DFT results

We ran DFT (r2SCAN) on the (010) surface of Ca2TiNbO6 in P21/m (ending in Ca2O2 over 2 O and, on the other side, ending in 2 O over TiNb) and found that its mean surface energy is 1.32 J/m² and its mean tensile surface stress averaged over directions is 0.6 N/m.